According to r²SCAN+U, CaMn$_{2}$(P$_{2}$O$_{7}$)$_{2}$ in No. 1 has an EFG V$_{zz}$ (Ca) of -3.45 ×10²¹ V/m², an EFG asymmetry parameter η at the Ca site of 0.88, a magnitude of C$_{Q}$(Ca) of 3.40 MHz and a highest zero-field quadrupole resonance frequency of the Ca nuclei of 0.670 MHz.